[r2SCAN+rVV10] (11-23) Mg3Al2Se6 surface (R3, rhombohedral): surface energy = 0.6 J m⁻²
[r2SCAN+rVV10] Sr2GaSbO6 (I4/m), (103) surface (remark: may be polar): surface energy = 1.6 J m⁻²
[r2SCAN meta-GGA] Mn3FeS6 (R-3), (11-20) surface: surface energy = 0.5 J m⁻²
[r2SCAN meta-GGA] (111) La2RuRh4B4 surface (Fmmm, orthorhombic): surface energy = 1.9 J m⁻²
[r2SCAN+rVV10] (301) Bi2Ge2S5 surface (Pnma, orthorhombic): surface energy = 0.3 J m⁻²
[r2SCAN meta-GGA] Sr3Pt4Cd7 (Immm), (011) surface: surface energy = 0.7 J m⁻²
[r2SCAN meta-GGA] Au2GeO3 (Cmc21), (401) surface (remark: perhaps lowered by a distortion): surface energy = 0.5 J m⁻²
[r2SCAN meta-GGA] (112) LaIr2Ge2 surface (P4/nmm, tetragonal): surface energy = 1.3 J m⁻²